Computed values

formula  space group  functional  remark  result  measured
Cs3Y2I9  P63/mmc  HSE06 hybrid DFT  -  high-frequency dielectric constant 3.51; refr. index 1.87; birefringence Δn 0.006; reflectivity below the band gap 0.093; electronic polarizability volume 69.4 Å³ per formula unit  -
NaFeZr2F11  C2/m  HSE06 hybrid DFT  -  high-frequency dielectric constant 2.14; refr. index 1.46; birefringence Δn 0.017; reflectivity below the band gap 0.035; electronic polarizability volume 14.3 Å³ per formula unit  -
tetragonal Sr3In2O6  I4/mmm  r2SCAN meta-GGA  has imaginary modes  high-frequency dielectric constant 3.91; refr. index 1.98; birefringence Δn 0.071; reflectivity below the band gap 0.108; electronic polarizability volume 20.3 Å³ per formula unit; highest polar longitudinal optical phonon frequency 679 cm-1  -
monoclinic Cd2Sn2AsP3  C2  r²SCAN and r²SCAN+rVV10  -  high-frequency dielectric constant 11.4; vibrational part of the static dielectric constant 2.70; refr. index 3.37; birefringence Δn 0.063; reflectivity below the band gap 0.294; electronic polarizability volume 38.3 Å³ per formula unit  -
Sr3Nb2O8  R-3m  r2SCAN meta-GGA  has imaginary modes  high-frequency dielectric constant 3.43; refr. index 1.85; birefringence Δn 0.031; reflectivity below the band gap 0.089; electronic polarizability volume 21.8 Å³ per formula unit; highest polar longitudinal optical phonon frequency 910 cm-1  -
orthorhombic KMoO2(PO4)  Fddd  HSE06 hybrid DFT  -  high-frequency dielectric constant 2.83; refr. index 1.68; birefringence Δn 0.100; reflectivity below the band gap 0.065; electronic polarizability volume 12.1 Å³ per formula unit  -
Al2Si2O7  C2/m  r2SCAN meta-GGA  -  high-frequency dielectric constant 2.89; vibrational part of the static dielectric constant 9.17; refr. index 1.70; birefringence Δn 0.049; reflectivity below the band gap 0.067; electronic polarizability volume 9.93 Å³ per formula unit  Al2Si2O7 (high-pressure phase): refractive index 1.757 (at 589 nm, mean index, synthesised above about 100 kbar, possible OH content)
cubic BaLa2O4  Fd-3m  HSE06 hybrid DFT  -  high-frequency dielectric constant 3.45; refr. index 1.86; birefringence Δn 0.000; reflectivity below the band gap 0.090; electronic polarizability volume 15.5 Å³ per formula unit  -
Mg2V3O8  C2/m  r²SCAN+U and HSE06  -  high-frequency dielectric constant 4.54; vibrational part of the static dielectric constant 20.2; refr. index 2.13; birefringence Δn 0.441; reflectivity below the band gap 0.131; electronic polarizability volume 17.8 Å³ per formula unit  -
monoclinic Sr3MoO6  C2/m  HSE06 hybrid DFT  -  high-frequency dielectric constant 3.98; refr. index 1.99; birefringence Δn 0.024; reflectivity below the band gap 0.110; electronic polarizability volume 17.6 Å³ per formula unit  -
Ba3(BO3)(PO4)  P63mc  r2SCAN meta-GGA  -  high-frequency dielectric constant 2.99; vibrational part of the static dielectric constant 9.38; refr. index 1.73; birefringence Δn 0.029; reflectivity below the band gap 0.071; electronic polarizability volume 18.5 Å³ per formula unit  -
orthorhombic Cs3PO4  Pnma  HSE06 hybrid DFT  -  high-frequency dielectric constant 2.61; refr. index 1.62; birefringence Δn 0.009; reflectivity below the band gap 0.056; electronic polarizability volume 14.8 Å³ per formula unit  -
rhombohedral CuHPO4  R-3  HSE06 hybrid DFT  -  high-frequency dielectric constant 2.59; refr. index 1.61; birefringence Δn 0.026; reflectivity below the band gap 0.054; electronic polarizability volume 6.81 Å³ per formula unit  -
orthorhombic Zn2SiO4  Pbca  r2SCAN meta-GGA  -  high-frequency dielectric constant 3.19; vibrational part of the static dielectric constant 4.89; refr. index 1.79; birefringence Δn 0.027; reflectivity below the band gap 0.080; electronic polarizability volume 8.12 Å³ per formula unit  Zn2SiO4 (willemite, R-3): refractive index 1.69 (at 589 nm, single value), size of the birefringence 0.03 (at 589 nm)
langasite-type La3Ga5ZrO14  -  HSE06 hybrid DFT  -  high-frequency dielectric constant 3.65; refr. index 1.91; birefringence Δn 0.026; reflectivity below the band gap 0.098; electronic polarizability volume 34.6 Å³ per formula unit  -
MgZnNiTi3O9  P3  HSE06 hybrid DFT  -  high-frequency dielectric constant 4.69; refr. index 2.17; birefringence Δn 0.192; reflectivity below the band gap 0.136; electronic polarizability volume 20.2 Å³ per formula unit  -
monoclinic KBiP2S6  P21  r2SCAN meta-GGA  -  high-frequency dielectric constant 5.45; vibrational part of the static dielectric constant 8.51; refr. index 2.33; birefringence Δn 0.183; reflectivity below the band gap 0.160; electronic polarizability volume 35.8 Å³ per formula unit  -
double perovskite NiMnIn2O6  -  r²SCAN+U and PBEsol+U  -  high-frequency dielectric constant 7.03; vibrational part of the static dielectric constant 17.3; refr. index 2.65; birefringence Δn 0.065; reflectivity below the band gap 0.205; electronic polarizability volume 16.6 Å³ per formula unit  -
triclinic La2ZnCrO6  P-1  HSE06 hybrid DFT  -  high-frequency dielectric constant 5.17; refr. index 2.27; birefringence Δn 0.116; reflectivity below the band gap 0.152; electronic polarizability volume 16.6 Å³ per formula unit  -
rhombohedral Ba6Lu2W3O18  R-3m  r2SCAN meta-GGA  -  high-frequency dielectric constant 4.42; vibrational part of the static dielectric constant 25.5; refr. index 2.10; birefringence Δn 0.053; reflectivity below the band gap 0.126; electronic polarizability volume 53.7 Å³ per formula unit  -
In3AsO7  C2221  HSE06 hybrid DFT  -  high-frequency dielectric constant 4.16; refr. index 2.04; birefringence Δn 0.032; reflectivity below the band gap 0.117; electronic polarizability volume 15.3 Å³ per formula unit  -
tetragonal LuBi2O4Cl  P4/mmm  HSE06 hybrid DFT  -  high-frequency dielectric constant 4.86; refr. index 2.20; birefringence Δn 0.132; reflectivity below the band gap 0.141; electronic polarizability volume 17.6 Å³ per formula unit  -
BaSm2Se4  Pnma  r²SCAN and r²SCAN+rVV10  -  high-frequency dielectric constant 6.37; vibrational part of the static dielectric constant 9.23; refr. index 2.52; birefringence Δn 0.083; reflectivity below the band gap 0.187; electronic polarizability volume 31.9 Å³ per formula unit  -
monoclinic C8H8Cl2CoN2S2  C2/c  HSE06 hybrid DFT  -  high-frequency dielectric constant 3.51; refr. index 1.87; birefringence Δn 0.518; reflectivity below the band gap 0.092; electronic polarizability volume 30.7 Å³ per formula unit  -